Computed values

Within transition-state theory on rev-vdW-DF2//r2SCAN+rVV10, the reaction Ru(tmm)(CO)3 → Ru(tmm)(CO)2* + CO* (Ru(tmm)(CO)3 = tricarbonyl(trimethylenemethane)ruthenium) at a full inhibitor layer of acetylacetone (enol) (bound by Hacac → C5H7O2* + ½ H2; 2.7 per nm²) on clean (0001) facet of Co (1.47 nm² cell, gas at 10 Pa) (remark: not checked against measurements; from a constrained structure, not a true saddle; the inhibitors move aside, over an unknown barrier; the product can fall back, so it assumes a further step that takes 1 s; with estimated vibrations) is found to have a log10(r_net / s⁻¹) per site at 150 °C, competing reactions neglected of -17.6, a log10(r_net / s⁻¹) per site at 250 °C, competing reactions neglected of -14.5 and a log10(r_net / s⁻¹) per site at 350 °C, competing reactions neglected of -14.0.

Within CCSD(T)//ωB97X-D3(BJ), gaseous HNiPr2 (name: diisopropylamine) is found to have a vertical ionisation energy (VIE) of 8.51 eV and an adiabatic ionization energy of 7.82 eV.

Within r²SCAN, a free-standing (100) nanofilm (thickness 1.37 nm) of ZrN in Fm-3m (6 atomic layers, 300 K, current along [001]) (remark: not checked against measurements) is found to have a Sharvin conductance per unit width with EF shifted by -0.2 eV of 15.3 G₀/nm, a Sharvin conductance per unit width with EF shifted by -0.1 eV of 15.0 G₀/nm, a Sharvin conductance per unit width with EF shifted by +0.1 eV of 15.2 G₀/nm and a Sharvin conductance per unit width with EF shifted by +0.2 eV of 16.0 G₀/nm.

An O atom (bonded to 1 In and 2 Ga; 2.95 Å from the defect) at an O vacancy holding one H (charge +1; as H on metal; the missing O was bonded to 1 In, 1 Ga and 1 Zn; nearest metals Ga at 2.0 Å, Zn at 2.0 Å, In at 2.2 Å, In at 3.2 Å and In at 3.3 Å) in amorphous In-Ga-Zn oxide (In:Ga:Zn = 4:2:3) was studied in LAK on r2SCAN geometries (remark: such values missed their lab check; a learned potential made the glass; includes a lasting rearrangement of the glass), where its ¹⁷O C_Q equals 4.52 MHz.

The reaction O-H* + CoCp2 → O-Co(C5H5)* + CpH (CoCp2 = bis(cyclopentadienyl)cobalt) at a full inhibitor layer of acetic acid (bound by AcOH + OH* → C2H3O2* + H2O; 0.7 per nm²) on amorphous SiO2 with a methylated surface, used as a model of SiOCH, having 2.8 Si-CH3 and 1.4 OH per square nanometer (1.45 nm² cell, gas at 10 Pa) was studied in transition-state theory on rev-vdW-DF2//r2SCAN+rVV10 (remark: not checked against measurements; from a constrained structure, not a true saddle; one patch of a glass that a learned potential made; the slab may have a lower form; the true top may be higher; with estimated vibrations), where its log10(r_net / s⁻¹) per site at 150 °C, competing reactions neglected equals -14.7, its log10(r_net / s⁻¹) per site at 250 °C, competing reactions neglected equals -11.8 and its log10(r_net / s⁻¹) per site at 350 °C, competing reactions neglected equals -9.9.

An In atom (neighbours O at 2.08, 2.18, 2.18 and 2.19 Å; H at 1.92 Å; nearest metal In at 3.09 Å; 1.92 Å from the defect) at an O vacancy holding one H (charge +1; as H on metal; the missing O was bonded to 3 In and 1 Ga; nearest metals In at 2.1 Å, In at 2.4 Å, In at 2.5 Å, Ga at 3.2 Å and Ga at 3.4 Å) in amorphous indium-gallium oxide (3:1 In:Ga) was studied in r²SCAN (remark: not checked against measurements; a learned potential made the glass; includes a lasting rearrangement of the glass; without the cell's charged background, about 0.2 eV higher per unit of positive charge; with the core hole its sign may differ), where its initial-state ΔBE(In 1s) vs. the In mean in the defect-free film equals 0.48 eV and its In 1s binding energy shift in the initial-state approximation, relative to the same atom without the defect equals -0.12 eV.

Within RPBE//rev-vdW-DF2, AlH3I_ads → AlH3_ads + I_ads on aluminum-terminated theta-phase CuAl2(001) (remark: this method puts whole depositions too far uphill) is found to have a ΔEr (each adsorbed species calculated separately) of 0.11 eV.

Within LC-ωPBE-D3(BJ)/SMD//B3LYP-D4 with no outer waters, the aqueous conversion of [In(OH)(H2O)5]²⁺ (octahedral, singlet) to [In(OH)(H2O)4]²⁺ (trigonal bipyramidal, singlet) (balanced by liquid water) (remark: not checked against measurements) is found to have a standard ΔG at 25 °C of 21.9 kJ mol⁻¹.

The {100}-microfaceted close-packed step (A step) on the (111) surface of NiSi2 (fluorite structure, unreconstructed, terrace ending in a whole Si-Ni-Si layer, one layer high, from the vicinal (113) surface with terraces 5.5 Å wide, second lowest-energy edge termination in PBEsol at midway chemical potentials, whose least coordinated atom is Si with 5 neighbours, with 1 more Si atom per period than the crystal and its terraces would have) was studied in LDA on rescaled PBEsol geometries (remark: the same calculation in r2SCAN+rVV10 missed its lab check), where its formation energy per step period at the center of the chemical potential range bounded by the pure elements equals 1038 meV, its step line energy at the midpoint of the chemical potential range bounded by the pure elements equals 273.8 meV/Å, its nickel-rich step-edge formation energy per repeat (μ_Ni at its pure-element value) equals 1384 meV and its silicon-rich step-edge formation energy per repeat (μ_Si at its pure-element value) equals 693 meV.

the aqueous conversion of [Hf(C3H6NO2)(OH)3(H2O)] (distorted octahedral, singlet, ligand bound by 1 amine N and 1 carboxyl O) to [Hf(C3H7NO2)(OH)4] (trigonal bipyramidal, singlet, ligand bound by 1 carboxyl O, protonated at amine N) (balanced by liquid water; ligand, in any protonation state: β-alaninate) was studied in r2SCAN-D4/SMD//B3LYP-D4 with no outer waters (remark: not checked against measurements), where its standard ΔG at 25 °C equals 14.1 kJ mol⁻¹.

Within ωB97M-V//PBE0-D3(BJ), gaseous SF is found to have a ground-spin-state multiplicity of 2.

Within optB88-vdW//r2SCAN+rVV10, the reaction N-H* + Si2Cl6 → N-SiCl3* + SiHCl3 on amorphous Si3N4 with 4.3 NH2 and 4.3 NH per nm² (1.16 nm² cell) (remark: not checked against measurements; its edge-sharing tetrahedra may be unusually reactive; one patch of a glass that a learned potential made; the slab has a lower form) is found to have an adsorbed-product state energy with respect to the isolated reactants of -1.66 eV, a ΔE_rxn (separated reactants → separated products) of -1.10 eV and a desorption energy of the gaseous by-product of 0.57 eV.

Within rev-vdW-DF2, the elementary step SiCl* → Cl* + Si* on the (111) surface of NiSi terminated by both Ni and Si (remark: not checked against measurements) is found to have a ΔEr (each adsorbed species calculated separately) of -0.37 eV.

The reaction Hf(NMe2)4 → C8H23HfN4* + H* (by C-H scission; Hf(NMe2)4 = tetrakis(dimethylamido)hafnium) at a full inhibitor layer of ethanol (bound by EtOH → C2H5O* + ½ H2; 4.7 per nm²) on bare Cu(111) (1.48 nm² cell) was studied in rev-vdW-DF2//r2SCAN+rVV10 (remark: not checked against measurements; a product has no bond to the surface, and might desorb; the inhibitors move aside, over an unknown barrier), where its adsorbed-product state energy with respect to the isolated reactants equals 0.81 eV.

a polar o-phase (Pca21) HfO2 (101) film with 8 layers of metal ions and vacuum on both sides (polar axis c, with 3 × (O replaced by NH) on each face per 36 Å² cell) was studied in HSE06 on r2SCAN+rVV10 geometries (remark: not checked against measurements; it may have no barrier to the lower form; sensitive to the arrangement of H; only metastable), where its vacuum level difference between the polar faces (positive minus negative) equals -1.97 eV and its ΔIP vs. bare film (bulk VBM reference, mean of both surfaces) equals -0.92 eV.

An O atom (bonded to 2 Ga and 1 Zn; to 3 Ga and 1 Zn without the defect; 3.03 Å from the defect) at an O vacancy holding one H (charge -1; as H on metal; the missing O was bonded to 2 In, 1 Ga and 1 Zn; nearest metals In at 2.0 Å, In at 2.2 Å, Ga at 2.2 Å, Zn at 2.3 Å and Ga at 3.5 Å) in amorphous indium gallium zinc oxide with an atomic ratio of In:Ga:Zn = 1:3:2 was studied in r²SCAN (remark: such values missed their lab check; a learned potential made the glass; metals trap two of the electrons, and in HSE06 such forms are almost never as stable as charge +1), where its ¹⁷O C_Q equals -4.24 MHz and its quadrupolar asymmetry parameter ηQ equals 0.48.